DFT results

r2SCAN gives a (10-1)-oriented (NH$_4$)$_3$MgZn$_4$Ga$_2$F$_{15}$ surface [C2, no. 5] a surface energy γ of 0.4 J m⁻².

r2SCAN predicts that a (120)-oriented MgZnO$_2$ surface [Pna2$_1$, no. 33] has a surface energy γ of 1.3 J m⁻².

r2SCAN gives a (120)-oriented Nb$_{11}$WSi$_{11}$B surface [Amm2, no. 38] a surface energy γ of 1.7 J m⁻².

r2SCAN gives a (110)-oriented UCo$_{15}$Ga$_{16}$ surface [Fm-3m, no. 225] a surface energy γ of 1.3 J m⁻².

r2SCAN predicts that a Na₂TbAu₂Te₄(203̄) slab [C2/m] has a surface energy γ of 0.2 J m⁻².

r2SCAN gives a (100)-oriented Y$_{17}$Fe$_6$SbO$_{36}$ surface [P1, no. 1] a surface energy γ of 1.1 J m⁻².

r2SCAN gives a (331)-oriented LiMgPtAl surface [F-43m, no. 216] a surface energy γ of 1.2 J m⁻².

r2SCAN predicts that a (201)-oriented Mg$_3$Zn$_5$Pt$_4$O$_{16}$ surface [Cmm2, no. 35] (remark: may be polar) has a surface energy γ of 1.4 J m⁻².

r2SCAN gives a (110)-oriented Gd$_3$GaO$_6$ surface [Cmc2$_1$, no. 36] a surface energy γ of 1.1 J m⁻².

r2SCAN gives a (10-11)-oriented TiMoC$_2$ surface [R3m, no. 160] a surface energy γ of 3.4 J m⁻².

r2SCAN gives a (100)-oriented Be$_2$Ge$_2$As$_3$P surface [C2, no. 5] a surface energy γ of 1.1 J m⁻².

r2SCAN gives a (023)-oriented Zr$_3$Ni surface [Cmcm, no. 63] (nonmagnetic calculation) a surface energy γ of 1.8 J m⁻².

r2SCAN gives a (001)-oriented TaWCoSn surface [I4/mmm, no. 139] a surface energy γ of 0.6 J m⁻².

r2SCAN predicts that a (301)-oriented Pt$_8$Pb surface [I4/mmm, no. 139] has a surface energy γ of 1.3 J m⁻².

r2SCAN+U predicts that the (011) facet of Fe$_3$V$_2$O$_8$(AsO$_4$) [Cmcm, no. 63] has a surface energy γ of 1.1 J m⁻².

r2SCAN+rVV10 gives the (001) surface of CsLiSe [P4/nmm] a surface energy γ of 0.2 J m⁻².